Computed values

Q: What does phonons alone in r²SCAN, at 300 K give for LaC6O [P-3m1]?
A: The electron λ_mfp (300 K, r2SCAN) is 4.8 nm.